Computed values

crystal  symmetry  method  result
Cd1 Cs1 Pr1 Se3  Cmcm, #63  r2SCAN+rVV10  ΔHf -1.6 eV atom⁻¹
Ca1 Cu1 Mg2  Cmcm, #63  r²SCAN  elastic stiffness C44 19.4 GPa; elastic stiffness C55 39.6 GPa; elastic stiffness C66 29.0 GPa
N1 O1 Ti4  I41md, #109  r²SCAN  average partial charge on titanium by Bader partitioning 0.89 e; average partial charge on oxygen by Bader partitioning -1.52 e; average partial charge on nitrogen by Bader partitioning -2.03 e
Ba2 Ir12 Si7  P-6, #174  r²SCAN  Fermi-level density of states 0.42 per eV per atom
Ba4 In2 Se5 Te2  P4/mbm, #127  HSE06  calculated direct band gap 2.71 eV; calculated band gap with SOC 2.49 eV; calculated direct gap Eg,dir with spin-orbit coupling included 2.52 eV
BaLaMg2Ru  P4/mmm  r²SCAN  perceptual lightness L* 73; CIELAB a* -3; CIELAB b* (+ yellow, − blue) 3; CIELAB chroma 5
Pt2ZnAl  P4/mmm  r²SCAN  plasma frequency 7.40 eV; √⟨v_F²⟩ 11.9 ×10⁵ m/s; product of electrical resistivity ρ and carrier mean free path λ 11.3 ×10⁻¹⁶ Ω m²; plasma frequency along the direction where it is lowest 6.17 eV; maximum plasma energy ħω_p 9.39 eV; product of bulk resistivity and mean free path (ρ0λ) along the optimal axis 7.48 ×10⁻¹⁶ Ω m²
Ca3 In3 Mg1  C2/m, #12  r²SCAN  In 5s PDOS per atom integrated over occupied states 1.5; band center ε_5s − EF of occupied In states -5.35 eV; In 5p PDOS per atom integrated over occupied states 3.1; band center ε_5p − EF of occupied In states -1.50 eV
Ga4 Pd1 Rh3 Sr2  P-4m2, #115  r²SCAN  interband part of Im ε(ω) at a photon energy of 3 eV 8.5; interband part of Im ε(ω) at a photon energy of 5 eV 3.5
Ag3 La2 Mg6  P-62m, #189  r²SCAN  magnetization 0.020 T; Fermi-level spin polarization -7 %
V5Fe2  C2/m  r²SCAN  plasma frequency 3.43 eV; √⟨v_F²⟩ 2.86 ×10⁵ m/s; product of electrical resistivity ρ and carrier mean free path λ 13.5 ×10⁻¹⁶ Ω m²; plasma frequency along the direction where it is lowest 2.98 eV; maximum plasma energy ħω_p 3.67 eV; product of bulk resistivity and mean free path (ρ0λ) along the optimal axis 12.0 ×10⁻¹⁶ Ω m²
Ag2 P1 Se4 Te1  P1, #1  r2SCAN+rVV10  interband part of Im ε(ω) at a photon energy of 0.5 eV 0.54; interband part of Im ε(ω) at a photon energy of 0.75 eV 3.2; interband part of Im ε(ω) at a photon energy of 1 eV 8.7; interband part of Im ε(ω) at a photon energy of 1.25 eV 8.2; interband part of Im ε(ω) at a photon energy of 1.5 eV 9.1; interband part of Im ε(ω) at a photon energy of 2 eV 9.4
Nb12IrGa3  Pmmm  r²SCAN  spectral width of the hyperbolic regime 0.00 eV; average imaginary part of the interband relative permittivity (800–2500 nm) 62
Br8 Ca1 Tl2  C2/m, #12  r2SCAN+rVV10  dNN(Tl–Br) 2.53 Å; dNN(Ca–Br) 2.90 Å
Cu1 Mg1 Pt2  P4/mmm, #123  r²SCAN  elastic stiffness C11 247 GPa; elastic stiffness C12 146 GPa; elastic stiffness C13 144 GPa; elastic stiffness C33 204 GPa; elastic stiffness C44 90.6 GPa; elastic stiffness C66 111 GPa
Ga4 Sr3 Zn2  C2/m, #12  r²SCAN  elastic stiffness C44 33.5 GPa; elastic stiffness C55 16.2 GPa; elastic stiffness C66 32.6 GPa; elastic stiffness C15 -17.1 GPa; elastic stiffness C25 8.8 GPa; elastic stiffness C35 -10.6 GPa
Cs1 Gd1 O12 P4  P21/c, #14  r²SCAN  net magnetic moment μ 0.4 μB/atom
In5 Sn2  C2/m, #12  r²SCAN  Sn 5p PDOS per atom integrated over occupied states 2.3; band center ε_5p − EF of occupied Sn states -3.01 eV
K3La2USe6  C2/m  r2SCAN+rVV10  ΔHf -1.9 eV atom⁻¹
Br1 Cl1 Ga1  C2/m, #12  r2SCAN+rVV10  elastic shear modulus 9.4 GPa; Young's modulus E 23.4 GPa; Poisson's ratio ν 0.24; ρ 3.55 g cm⁻³; incompressibility K 11.3 GPa; Ranganathan–Ostoja-Starzewski anisotropy index 2.2
BaSeS3  Pnma  r2SCAN+rVV10  average electron effective mass 0.71 mₑ
Ni1 O8 Ru2 Sr1  C2/m, #12  r2SCAN+U  effective hole mass parallel to b 2.3 mₑ; effective mass of holes in the a direction 11 mₑ
Pd2 Sb1 Sn1 Sr1  P4/nmm, #129  r²SCAN  real part ε1 of the complex permittivity for 633 nm light -8.9; imaginary part of the relative permittivity at 633 nm 9.1
Ir1 Li4 O6 Pd1  C2, #5  r²SCAN  average atomic basin volume of lithium from Bader analysis 3.0 Å3; average atomic basin volume of palladium from Bader analysis 10.8 Å3; average atomic basin volume of iridium from Bader analysis 11.9 Å3; average atomic basin volume of oxygen from Bader analysis 12.5 Å3
IrSI  Pmmn  r2SCAN+rVV10 shifted to the HSE06 gap  refractive index n along [100] at λ = 589 nm 3.52; refractive index along the b axis at 589 nm 3.40; refractive index along the c axis at 589 nm 3.12
C8H7FO3  C2, #5  r2SCAN+rVV10 shifted to the HSE06 gap  E_onset (direct absorption, α = 1/μm) 4.53 eV; calculated absorption onset relative to the band gap 0.08 eV; E_onset (direct absorption, α = 10/μm) 5.13 eV; linear absorption coefficient (direct transitions, 589 nm) 0.00 per μm; ideal PCE at 0.5 μm absorber thickness (direct transitions only) 0.0 %
Al3 Ni1 Y1  Pnma, #62  r²SCAN  unscreened free-carrier plasma energy ħω_p 3.64 eV; lowest bare plasma energy over all polarisations 2.39 eV; lowest volume plasmon energy Ep 15.37 eV; negative of the ratio of the real to the imaginary part of the permittivity at 633 nm 0.01; solar absorptivity of the opaque material 44 %; daylight transmission at 10 nm thickness 25 %
Al1 Ba2 Li1 O4  P21/m, #11  r2SCAN shifted to the HSE06 gap  n∞ 1.82; ion-clamped dielectric constant 3.30; n(589 nm) 1.84; optical anisotropy Δn in the long-wavelength limit 0.036; optical anisotropy Δn (589 nm) 0.039; Abbe value 43
Fe2 Ge1 O4  I41/a, #88  r2SCAN+U  O 2p PDOS per atom integrated over occupied states 5.2; band center ε_2p − E_VBM of occupied O states -4.58 eV
F6 Ge1 Mn1 Na2  R3, #146  r2SCAN+U  effective density of states at the valence band edge at room temperature 9e+19 cm⁻³; E(VB) − E(VB−1) in the spin channel of the valence-band maximum 0.69 eV; splitting between the highest spin-up and highest spin-down valence states 0.92 eV
B1 Fe1 Mn1 O4  Pnma, #62  r2SCAN+U shifted to the HSE06 gap  n∞ 2.12; ion-clamped dielectric constant 4.49; n(589 nm) 2.51; optical anisotropy Δn in the long-wavelength limit 0.112; optical anisotropy Δn (589 nm) 0.287; E_onset (direct absorption, α = 1/μm) 1.84 eV
Fe1 Mg14 O16 V1  P4/mmm, #123  HSE06  calculated energy gap 3.1 eV